Calculated properties

r2SCAN gives an Ag_Al center in Al (Fm3̄m) a local magnetic moment on Ag of 0 μ_B, a defect relaxation volume of 1.5 Å^3 and a shortest silver-aluminum distance of 2.84 Å.